Calculated properties

formula  case  theory  remark  result
Sc in place of one Al atom in the top plane of the Al/Sc-terminated Al3Sc(111) surface  -  rev-vdW-DF2  this method missed its lab check on pure metals  substitution energy of Sc for Al relative to bulk Sc and bulk Al 0.32 eV; E$_{segr}$ from a like site at 4.9 Å depth to this site (negative if exothermic) -0.43 eV
substitutional Zn atom in the top layer of Cu(110)  -  r2SCAN+rVV10 on rescaled rev-vdW-DF2 geometries  the same calculation in rev-vdW-DF2 missed its lab check on pure metals  substitution energy of Zn for Cu relative to bulk Zn and bulk Cu -0.59 eV; E$_{segr}$ from a like site at 3.7 Å depth to this site (negative if exothermic) -0.34 eV
Sn_Ru in RuAl(100) (Al-terminated, site depth 1.3 Å)  -  BEEF-vdW on rescaled rev-vdW-DF2 geometries  the same calculation in rev-vdW-DF2 missed its lab check on pure metals; metastable, as the impurity lies lower away from the site  substitution energy referenced to solid α-Sn and solid Ru 2.61 eV; E$_{segr}$ from a like site at 4.3 Å depth to this site (negative if exothermic) 1.27 eV
Pt in place of one Ru atom 2.1 Å below the Ru(0001) surface  -  RPBE on rescaled rev-vdW-DF2 geometries  the same calculation in rev-vdW-DF2 missed its lab check on pure metals  substitution energy of Pt for Ru relative to bulk Pt and bulk Ru 0.27 eV; E$_{segr}$ from a like site at 4.2 Å depth to this site (negative if exothermic) 0.33 eV
substitutional zinc impurity on a host site 4.0 Å below the stepped (321) face of molybdenum  -  r2SCAN+rVV10 on rescaled rev-vdW-DF2 geometries  the same calculation in rev-vdW-DF2 missed its lab check on pure metals  substitution energy of Zn for Mo relative to bulk Zn and bulk Mo 0.54 eV
B in place of one N atom 2.1 Å below the TiN(100) surface  -  RPBE on rescaled rev-vdW-DF2 geometries  the same calculation in rev-vdW-DF2 missed its lab check on pure metals  substitution energy (B taken from gaseous BH3 minus 3/2 H2, N returned to gaseous NH3 minus 3/2 H2) 0.18 eV; E$_{segr}$ from a like site at 4.3 Å depth to this site (negative if exothermic) -0.13 eV
C substituting for one Ni atom at a depth of 0.3 Å in Ni/Si-terminated NiSi(111)  lattice parameters b < a < c, C moves off the lattice site on relaxation  BEEF-vdW on rescaled rev-vdW-DF2 geometries  the same calculation in rev-vdW-DF2 missed its lab check on pure metals  energy of substituting carbon from gaseous CH$_{4}$ less 2 H$_{2}$ for nickel, with the removed atom going to ferromagnetic solid nickel 3.25 eV; E$_{segr}$ from a like site at 4.0 Å depth to this site (negative if exothermic) -0.90 eV
single O impurity on a lattice site in the uppermost plane of the stepped (211) surface of Rh  O displaced from the lattice site after relaxation  rev-vdW-DF2  this method missed its lab check on pure metals  substitution energy of O for Rh (O referenced to gas-phase H$_{2}$O minus H$_{2}$, Rh to solid Rh) 0.53 eV; E$_{segr}$ from a like site at 4.5 Å depth to this site (negative if exothermic) -3.08 eV
S_Ta in TaSi$_{2}$(10$\bar{1}$2) (Si-terminated, site depth 0.8 Å)  S displaced from the lattice site after relaxation  BEEF-vdW on rescaled rev-vdW-DF2 geometries  the same calculation in rev-vdW-DF2 missed its lab check on pure metals; metastable, as the impurity lies lower away from the site  substitution energy of S for Ta (S referenced to gas-phase H$_{2}$S minus H$_{2}$, Ta to solid Ta) 1.23 eV; E$_{segr}$ from a like site at 4.2 Å depth to this site (negative if exothermic) -3.06 eV
substitutional O at the Ti site 1.0 Å below the Si-terminated C54-TiSi$_{2}$(111) surface  a < b < c setting, O relaxes off-site  BEEF-vdW on rescaled rev-vdW-DF2 geometries  the same calculation in rev-vdW-DF2 missed its lab check on pure metals; the clean surface is partly reconstructed  substitution energy of O for Ti (O referenced to gas-phase H$_{2}$O minus H$_{2}$, Ti to solid Ti) 1.30 eV; E$_{segr}$ from a like site at 4.7 Å depth to this site (negative if exothermic) -2.40 eV
Hf in place of one Si atom 1.9 Å below the Si-terminated NbSi2(10-12) surface  -  r2SCAN+rVV10 on rescaled rev-vdW-DF2 geometries  the same calculation in rev-vdW-DF2 missed its lab check on pure metals  substitution energy of Hf for Si relative to bulk Hf and bulk Si 1.55 eV; E$_{segr}$ from a like site at 4.1 Å depth to this site (negative if exothermic) 0.07 eV
P in place of one Si atom 2.7 Å below the Si-terminated hexagonal MoSi2(10-11) surface  -  r2SCAN+rVV10 on rescaled rev-vdW-DF2 geometries  the same calculation in rev-vdW-DF2 missed its lab check on pure metals  substitution energy of P for Si (P referenced to gas-phase PH$_{3}$ minus 3/2 H$_{2}$, Si to solid Si) 0.05 eV; E$_{segr}$ from a like site at 4.5 Å depth to this site (negative if exothermic) -0.09 eV